First-principles data

With r2SCAN, we obtain for interstitial Zn in rhombohedral lanthanum aluminate [No. 167] (remark: this charge state isn't settled) a distance from the Zn atom to its nearest neighbour, O (charge 0) of 2.01 Å.